First-principles data

Crystal	Symmetry	System	Functional	Remark	Ionization potential (IP) [eV]	experiment
orthorhombic Li2 O2 Pd1(0 1 0)	Immm, no. 71	7.6 Å film	HSE06@PBE	-	5.46	-
InGaSe2	-	sheet	PBEsol	doubtful	6.01	-
trigonal Cd1 Te3 Zn2(112̄0)	P3m1, no. 156	8.7 Å film	LDA	-	5.38	-
Al2CS	R3m	(11-20) surface, 3.5 Å film	PBE	-	4.89	-
AgHF2	R-3m	(11-20) surface, 5.6 Å film	PBE	-	5.87	-
gallium antimonide(1 1 0)	-	17.3 Å film	r2SCAN	-	4.65	ionisation energy 4.76 eV (single crystal, (110) face, photoelectric threshold)
germanane (germanium monohydride)	P3̄m1, no. 164	two-dimensional crystal, 2 layers	PBE0@PBE	-	5.55	-
niobia	-	neutral oxygen monovacancy (site 1 of 5) in a sheet, 28-atom cell	HSE06	-	7.33	-
monoclinic Bi1 Sb3 Se2 Te4	Cm, no. 8	two-dimensional crystal, 1 layer	HSE06@PBE	-	5.12	-
monoclinic S5 Se1 W3	Cm, no. 8	two-dimensional crystal, 1 layer	HSE06	doubtful	5.83	-
trigonal Ge1 Si1(112̄0)	P3m1, no. 156	7.8 Å film, hydrogen-capped	HSE06@PBE	-	4.96	-
Ga7 In1 Se8	-	two-dimensional crystal	PBE0@PBE	-	6.71	-
zircon-type hafnium orthosilicate(1 1 0)	-	9.4 Å film	r2SCAN	-	8.26	-
magnesia(1 1 0)	-	10.5 Å film	HSE06@PBE	-	6.00	MgO (Fm-3m): ionisation energy 6.7 eV (MIES)
Sc2O3	P-3m1	(0001) surface, 16.7 Å film	PBE	-	6.88	-
orthorhombic Ge1 O4 Sn1(0 1 0)	Cmmm, no. 65	13.1 Å film	PBEsol	-	7.48	-
trigonal H6 Mg1 Sr2(101̄0)	P3̄m1, no. 164	4.7 Å film	PBE0@PBE	-	3.46	-
trigonal lanthanum yttrium oxide(112̄0)	P3̄m1, no. 164	7.5 Å film	PBE+rVV10L	-	4.18	-
rock-salt barium telluride(1 1 0)	Fm3̄m, no. 225	14.7 Å film	PBEsol	-	3.98	BaTe (cubic, Fm-3m): ionisation energy 4.8 eV (298 K, photoelectric threshold)
zinc-blende boron phosphide(1 1 0)	F4̄3m, no. 216	14.4 Å film	WC	-	5.33	-
trigonal Al2 In1 N3(112̄0)	P3m1, no. 156	9.8 Å film	HSE06@PBE	-	6.02	-
hexagonal Ca1 O2 Sr1(112̄0)	P6̄m2, no. 187	6.8 Å film	PBE+D3(BJ)	-	2.17	-
trigonal Mg1 S1 Se1 Zn1(112̄0)	P3m1, no. 156	6.1 Å film	LDA	-	6.14	-
As2Te3	C2/m	sheet, 3 layers	r2SCAN+D3(BJ)-ATM	-	4.83	-